DFT results

Within N12, Sc3InGa2N6 in Pmmm is found to have a mean atomic volume of 10.7 Å³ per atom.